Simulation summary

- RhAuZn4 (Immm): r²SCAN ε′(633 nm) -2.0, absorptive part ε2 of the complex permittivity for 633 nm light 10
- ZnNi₃La₄ (Pmm2): r²SCAN electron occupation of the 5d subshell per lanthanum atom 2.4, centroid of the occupied La 5d PDOS (EF = 0) -1.77 eV, electron occupation of the 4f subshell per lanthanum atom 0.2, centroid of the occupied La 4f PDOS (EF = 0) -1.41 eV, electron occupation of the 3d subshell per nickel atom 8.9, centroid of the occupied Ni 3d PDOS (EF = 0) -1.76 eV